First-principles data

Calculations on the (Zr_Al + Zr_Al) complex in corundum (alumina) (charge +1, spin 1/2, about D3 symmetry, nucleus: Al with 6 O at 1.84 to 1.97 Å, 3.27 Å from the atom with the most spin, mean of 6 alike) with PBEsol on HSE06 geometries (remark: the isotropic part lacks core polarization) yield an isotropic ²⁷Al hyperfine coupling a of 0.73 MHz and an axial ²⁷Al hyperfine coupling b (A∥ = a + 2b) of 0.29 MHz.
With PBEsol on HSE06 geometries, we obtain for B on Al's site next to Li on Al's site in wurtzite AlN in P63mc (charge -1, spin 1/2, about C1 symmetry, nucleus: Al with 4 N at 1.87 to 1.95 Å, 1.95 Å from the atom with the most spin) (remark: the isotropic part lacks core polarization) an isotropic ²⁷Al hyperfine coupling a of -21.1 MHz and an axial ²⁷Al hyperfine coupling b (A∥ = a + 2b) of 0.63 MHz.